SG4 predicts that a (0 0 1)-oriented GaCuMg4 surface (C2/c) (9.5 Å film) has a N(E) within ~0.2 eV of EF of 0.428 states/eV per atom.

r2SCAN predicts that a (110) slab of Al4CoIr5 (about 8 Å thick, with Ni for the outermost Co) has a N(E) within ~0.2 eV of EF of 0.548 states/eV per atom, a spin polarization ratio near the Fermi energy of -9.44 % and a largest local magnetic moment (spin contribution) of 2.220 Bohr magnetons.

PBEsol gives the (110) surface of Sc3TiIr4 (P4/mmm) (6.6 Å film) (remark: doubtful) a N(E) within ~0.2 eV of EF of 0.643 states/eV per atom.

HSE06 gives the (101) surface of Ti3Bi (I4/mcm) (11.8 Å film) a N(E) within ~0.2 eV of EF of 0.510 states/eV per atom.

HSE06 predicts that a (11-20)-oriented CuAgCo2 surface (R-3m) (6.5 Å film) has a N(E) within ~0.2 eV of EF of 0.230 states/eV per atom, a spin polarization ratio near the Fermi energy of 11.46 % and a largest local magnetic moment (spin contribution) of 2.094 Bohr magnetons.

r2SCAN predicts that the (111) surface of Zr6In2N (Fm-3m) (20.6 Å film) has a N(E) within ~0.2 eV of EF of 1.189 states/eV per atom.

PBEsol predicts that a (0001)-oriented Pt6ScMg8 surface (R-3) (10.8 Å film) has a N(E) within ~0.2 eV of EF of 0.452 states/eV per atom.

LDA gives a (11-20)-oriented NiCaO3 surface (R-3c) (10.6 Å film) a N(E) within ~0.2 eV of EF of 0.677 states/eV per atom.

PBEsol gives a (0001) film of Fe7Ni2 (about 7 Å thick ({111} on the underlying cubic axes)) a N(E) within ~0.2 eV of EF of 1.336 states/eV per atom, a spin polarization ratio near the Fermi energy of -52.00 % and a largest local magnetic moment (spin contribution) of 2.790 Bohr magnetons.

MGGAC gives the (100) surface of Ca2Mg5Y (I4/mmm) (13.3 Å film) (remark: doubtful) a N(E) within ~0.2 eV of EF of 0.562 states/eV per atom.

r2SCAN predicts that the (10-10) surface of Nb2PtGa3 (P63/mmc) (8.9 Å film) has a N(E) within ~0.2 eV of EF of 0.708 states/eV per atom.

HSE06 predicts that NiPtCo4Fe4 (Amm2) has a N(E) within ~0.2 eV of EF of 0.322 states/eV per atom, a spin polarization ratio near the Fermi energy of -39.24 % and a largest local magnetic moment (spin contribution) of 3.294 Bohr magnetons.

r2SCAN predicts that Ag5MgSr (I-4m2) has a N(E) within ~0.2 eV of EF of 0.368 states/eV per atom.

HSE06 predicts that a (001) slab of ZnSr2Ba2 (about 13 Å thick (on the ordered crystal's own axes), with La for the outermost Sr) has a N(E) within ~0.2 eV of EF of 1.675 states/eV per atom.

PBEsol predicts that the (1 1 0) surface of Z phase (CrNbN) (4.2 Å film) has a N(E) within ~0.2 eV of EF of 0.671 states/eV per atom.

r²SCAN+D3(BJ)-ATM gives a (0 0 1)-oriented In3Pd2Sr2 surface (C2/m) (7.0 Å film) (remark: doubtful) a N(E) within ~0.2 eV of EF of 0.777 states/eV per atom.

HSEsol gives a (0001)-oriented HfGe2 surface (P6222) (7.0 Å film) (remark: doubtful) a N(E) within ~0.2 eV of EF of 0.508 states/eV per atom.

r2SCAN predicts that a (1 1 0)-oriented AgYMg2 surface (F-43m) (5.0 Å film) has a N(E) within ~0.2 eV of EF of 0.718 states/eV per atom.

LDA predicts that a (0 1 0)-oriented Al5GaNi6 surface (Cmmm) (12.2 Å film) has a N(E) within ~0.2 eV of EF of 0.456 states/eV per atom.

HSE06 predicts that Ti3Cu2Ga (P4/mmm) has a N(E) within ~0.2 eV of EF of 0.724 states/eV per atom.

PBEsol predicts that a (1 1 1)-oriented Rh6Hf2C surface (Fm-3m) (4.6 Å film) (remark: doubtful) has a N(E) within ~0.2 eV of EF of 1.285 states/eV per atom.

r2SCAN predicts that the (111) surface of L12 TiAl3 (Pm-3m) (9.1 Å film) has a N(E) within ~0.2 eV of EF of 0.368 states/eV per atom.

PBEsol predicts that a (0 0 1)-oriented NiIr2 surface (I4/mmm) (16.2 Å film) has a N(E) within ~0.2 eV of EF of 1.435 states/eV per atom.

LDA gives a (1 1 0)-oriented Al4NiSc surface (P21/m) (11.4 Å film) a N(E) within ~0.2 eV of EF of 0.469 states/eV per atom.

optB88-vdW predicts that a (1 1 0)-oriented Ti3Se4 surface (C2/m) (10.0 Å film) has a N(E) within ~0.2 eV of EF of 0.719 states/eV per atom.

r2SCAN gives Sn2Pd3Mg2 (R3m) a N(E) within ~0.2 eV of EF of 0.368 states/eV per atom.

HSE06 predicts that a (110) film of TiNbO4 (about 7 Å thick ({100} on the underlying tetragonal axes), with Se for the outermost O) has a N(E) within ~0.2 eV of EF of 0.237 states/eV per atom.

r²SCAN+rVV10 predicts that the (111) surface of Fe3Ge (Pm-3m) (8.3 Å film) has a N(E) within ~0.2 eV of EF of 0.688 states/eV per atom, a spin polarization ratio near the Fermi energy of -31.28 % and a largest local magnetic moment (spin contribution) of 2.696 Bohr magnetons.

r2SCAN predicts that the (100) surface of AgAl8 (I4/mmm) (12.8 Å film) has a N(E) within ~0.2 eV of EF of 0.405 states/eV per atom.

LDA gives Al3AgNi2 (P4/mmm) a N(E) within ~0.2 eV of EF of 0.311 states/eV per atom.

HSE06 gives a (11-20)-oriented WTaTi surface (P3m1) (9.0 Å film) a N(E) within ~0.2 eV of EF of 0.752 states/eV per atom.

r²SCAN+SOC gives the (110) surface of ZrPdAg (I4mm) (12.3 Å film) a N(E) within ~0.2 eV of EF of 0.569 states/eV per atom.